DFT results

Within DFT (LDA), a nanosheet of SnSb2Te4 is found to have an EA of 4.43 eV. A nanosheet of SnGeSeTe (uniaxially strained by +0.8% along a shortest lattice vector) was studied in HSE06@PBE (remark: doubtful), where its EA equals 3.14 eV. A sheet of GaS (on the lattice of GaSe) was studied in HSE06@PBE, where its EA equals 4.09 eV. A sheet of Ti4SeS7 (+1.5% uniaxial strain along a shortest lattice vector, other dimensions held) was studied in DFT-PBEsol (remark: doubtful: the cells may differ in a second way, such as a distortion that only some of them made, so their differences needn't come from the stated change), where its EA equals 5.67 eV. Within PBEsol+SOC, a nanosheet of ordered WS1.5Se0.5 (remark: doubtful) is found to have an EA of 3.64 eV. A nanosheet of boron phosphide was studied in PW91, where its EA equals 4.24 eV. Within HSE06@PBE, a sheet of Pt3TeSSe4 (-0.8% uniaxial strain along a shortest lattice vector) (remark: doubtful) is found to have an EA of 4.41 eV. Within DFT-PBEsol, a sheet of InS (+0.8% biaxial strain in its plane) is found to have an EA of 4.57 eV. A nanosheet of YTe2I2 was studied in BLYP, where its EA equals 4.28 eV. A sheet of SnO2 was studied in DFT-r2SCAN, where its EA equals 5.35 eV. A nanosheet of SnSSe (uniaxially strained in-plane by -0.75%, normal to a shortest lattice vector) was studied in vdW-DF2 (remark: doubtful), where its EA equals 6.16 eV. A nanosheet of ordered GeS0.5Se0.5 was studied in DFT-PBE, where its EA equals 3.57 eV. A nanosheet of GaBCO was studied in DFT (LDA) (remark: doubtful), where its EA equals 5.23 eV. Within PBE+D3(BJ), a nanosheet of gallium selenide is found to have an EA of 3.88 eV. Within HSE06@PBE, a nanosheet of BiAgCl4 (in the NaBiCl4 lattice) is found to have an EA of 4.34 eV. A nanosheet of ordered ZrS1.5Se0.5 was studied in DFT-PBEsol, where its EA equals 5.35 eV.